When Hf2Co3Ir (R-3m) is calculated with r2SCAN, the spontaneous magnetization is 0.54 T and the P(E_F) is -37 %.
We ran r2SCAN on Zn12Cu5Zr2 (R-3m) and found that its g(E_F) is 0.36 per eV per atom.
We ran r²SCAN shifted to the HSE06 gap on TiBaO3 (C2221) and found that its refractive index n_a at 589 nm is 2.22, its refractive index along the b axis at 589 nm is 2.26 and its refractive index at 589 nm for light polarized along c is 2.30. Measurements on TiBaO3 (P4mm) find a refractive index of 2.42 (at 600 nm, in the basal plane). Measurements on TiBaO3 (tetragonal, P4mm) find a refractive index of 2.365 (at 546 nm, along c, 298 K).
When TaGaO4 (Pnc2) is calculated with r²SCAN shifted to the HSE06 gap, the refractive index n_a at 589 nm is 2.19, the refractive index along the b axis at 589 nm is 2.18 and the refractive index at 589 nm for light polarized along c is 2.07.
When PtRh4Y5 (P4/mmm) is calculated with r2SCAN, the free-carrier plasma energy without interband screening is 4.60 eV, the unscreened plasma energy (minimum over polarisation directions) is 4.16 eV, the lowest volume plasmon energy E_p is 11.41 eV, the plasmonic FOM (−Re ε/Im ε) at 633 nm is 0.52, the total solar absorptance of an opaque surface is 39 % and the luminous transmittance T_lum for a 10 nm thin film is 46 %.
We ran r2SCAN on Nb2MoCo (P4/mmm) and found that its E_form is -0.1 eV/atom.
When Pd2MnAs (Fm-3m) is calculated with r2SCAN (remark: elastically unstable), the ρ_calc is 9.30 g/cm³.
We ran r2SCAN on InFe4Zr (F-43m) and found that its K_0 is 125 GPa.
We ran r2SCAN on PtYCa2O6 (P21/c) and found that its plasma frequency is 0.96 eV, its root mean square (RMS) electron velocity on the Fermi surface is 0.99 ×10⁵ m/s, its product of electrical resistivity ρ and carrier mean free path λ is 60.3 ×10⁻¹⁶ Ω m², its lowest Drude plasma frequency is 0.84 eV, its maximum Drude plasma frequency is 1.04 eV and its product of bulk resistivity and mean free path (ρ_0λ) along the optimal axis is 52.4 ×10⁻¹⁶ Ω m².
We ran r2SCAN on Pt2CoNb (P4/mmm) and found that its average atomic basin volume of niobium from Bader analysis is 12.0 Å³, its average atomic basin volume of cobalt from Bader analysis is 11.2 Å³ and its average atomic basin volume of platinum from Bader analysis is 17.7 Å³.
We ran r2SCAN on AcCu3Cs2F12 (R-3m) and found that its magnetic moment is 0.2 μ_B/atom.
We ran r2SCAN on U3PbRb4O12 (Im-3m) and found that its electron occupation of the 4p subshell per rubidium atom is 5.9, its band center ε_4p − E_VBM of occupied Rb states is -9.39 eV, its electron occupation of the 6s subshell per lead atom is 1.8, its band center ε_6s − E_VBM of occupied Pb states is -5.36 eV, its electron occupation of the 6p subshell per lead atom is 0.9 and its band center ε_6p − E_VBM of occupied Pb states is -3.48 eV.
When TaZrYN3 (P21/m) is calculated with r2SCAN, the Fermi-level DOS including spin-orbit effects is 0.26 per eV per atom and the cohesive energy including spin-orbit coupling is 6.98 eV/atom.
When Sn3Ir2Ti3 (P-62m) is calculated with r2SCAN (remark: metallic, and in good metals electrons carry most of the heat), the Pugh's ductility index (B/G) is 2.10, the longitudinal sound velocity is 4.87 km s⁻¹, the transverse wave speed c_T is 2.63 km s⁻¹, the average sound velocity is 2.93 km s⁻¹, the Debye temperature θ_D is 334 K and the κ_min is 0.83 W/m·K.
We ran r2SCAN on SnTaZr (P4/nmm) and found that its optical reflectivity R at 450 nm is 48 %, its optical reflectivity R at 550 nm is 52 %, its optical reflectivity R at 633 nm is 49 % and its optical reflectivity R at 650 nm is 49 %.
When Na2H2P2O7·6H2O (C2/c) is calculated with r²SCAN+rVV10, the Pugh's ductility index (B/G) is 2.10, the longitudinal sound velocity is 5.05 km s⁻¹, the transverse wave speed c_T is 2.73 km s⁻¹, the average sound velocity is 3.04 km s⁻¹, the Debye temperature θ_D is 437 K and the κ_min is 1.4 W/m·K.